Calculated properties

Task: estimate the GGA-PBEsol result for In6Zr (Fm-3m).
Answer: resistivity at 300 K 33.5 μΩ cm

Q: What does GGA-PBEsol give for IrB (P63/mmc)?
A: The elastic constant C33 is 375.7 GPa, the elastic constant C44 is 182.9 GPa, the Poisson's ratio (Hill average) is 0.317, the longitudinal speed of sound in a polycrystal is 5.731 km/s, the transverse speed of sound in a polycrystal is 2.969 km/s and the elastic Debye temperature is 454.0 K.

Q: What does TM give for Al2BOs2Y (P4/mmm)?
A: The volume is 15.7 Å³/atom.

Q: What does optB88-vdW give for ordered Hf0.5Ti0.5SeTe (P2/m)?
A: The density of states within about 0.2 eV of the Fermi level is 0.282 states/eV per atom.

Q: What does MACE-MPA-0 (machine-learned potential) give for CsInTe2 (I-4m2)?
A: The shear modulus (Hill average) is 9.48 GPa, the Young's modulus (Hill average) is 24.39 GPa, the elastic constant C11 is 35.67 GPa, the elastic constant C12 is 9.17 GPa, the elastic constant C13 is 13.10 GPa and the elastic constant C33 is 29.37 GPa.

Q: What does PET-OMat-S (machine-learned potential) give for SrAg2PbS4 (I-42m)?
A: The bulk modulus is 44 GPa.

Task: estimate the r²SCAN result for PbHg2MgTe4 (I-4).
Answer: formation energy -0.40 eV/atom

Q: What does GGA-PBEsol give for AgZn3InS5 (P1) (at 4 GPa)?
A: The lowest optical phonon at the zone centre (negative if imaginary) is 40.99 cm⁻¹, the mean electronic relative permittivity is 6.713 and the long-wavelength refractive index (mean over directions) is 2.591.
Experiment gives AgZn3InS5 (phase not stated) at ambient pressure a refractive index of 2.5 (at 532 nm, along c, 298 K).

Task: estimate the GGA-PBEsol result for Cs2K2P2Zn (R-3m) ((11-20) plane strained biaxially by -0.75%).
Answer: static dielectric constant 9.4

Q: What does GGA-PBEsol give for AgCoSe2 (I-42d)?
A: The magnetic moment is 0.00 μB/atom.

Q: What does PET-OMat-S (machine-learned potential) give for C2GeNb4Zn (P-6m2)?
A: The formation energy is -0.47 eV/atom.

Task: estimate the HISS+SOC result for Au3Cu5 (Cmmm) ((001) plane strained biaxially by +1.2%).
Answer: calculated band gap 0.00 eV